{"formula": "cubic Bi3LuSr3", "sg": "P2_13", "xc": "r²SCAN+rVV10", "heat of formation [eV/atom]": -1.06}
{"formula": "orthorhombic CdBiO2Br", "sg": "Pnma", "xc": "HSE06+D3", "heat of formation [eV/atom]": -1.12}
{"formula": "triclinic W2V2O11", "sg": "P-1", "xc": "r²SCAN+U", "heat of formation [eV/atom]": -2.22}
{"formula": "trigonal In5YN6", "sg": "P31m", "xc": "r2SCAN meta-GGA", "heat of formation [eV/atom]": -0.36}
{"formula": "cubic InOs4Sc3", "sg": "Im-3m", "xc": "r2SCAN meta-GGA", "heat of formation [eV/atom]": -0.18}
{"formula": "rhombohedral WCaN2", "sg": "R3m", "xc": "r2SCAN meta-GGA", "heat of formation [eV/atom]": -1.03}
{"formula": "B2 NiMn", "xc": "r2SCAN meta-GGA", "heat of formation [eV/atom]": -0.29}
{"formula": "tetragonal SnGa2CdP4", "sg": "I-42m", "xc": "HSE06+D3", "heat of formation [eV/atom]": -0.29}
{"formula": "tetragonal Be3AgCu5B", "sg": "P4mm", "xc": "r2SCAN meta-GGA", "heat of formation [eV/atom]": 0.12}
{"formula": "tetragonal WScOF5", "sg": "I4/m", "xc": "r²SCAN+U", "heat of formation [eV/atom]": -3.32}
{"formula": "rhombohedral In3O4", "sg": "R-3m", "xc": "r²SCAN+rVV10", "heat of formation [eV/atom]": -1.70}
{"formula": "hexagonal Zr3BSe2", "sg": "P6_3/mmc", "xc": "r2SCAN meta-GGA", "heat of formation [eV/atom]": -1.36}
{"formula": "tetragonal Sn2Ra3O5S2", "sg": "I4/mmm", "xc": "r²SCAN+rVV10", "heat of formation [eV/atom]": -2.23}
{"formula": "monoclinic Cu3PSe3S", "sg": "Cm", "xc": "r2SCAN meta-GGA", "heat of formation [eV/atom]": -0.24}
{"formula": "cubic SnTiSrBaO6", "sg": "F-43m", "xc": "PBE0", "heat of formation [eV/atom]": -2.77}
{"formula": "monoclinic MgSi4C3N10", "sg": "P2", "xc": "PBE0", "heat of formation [eV/atom]": -0.66}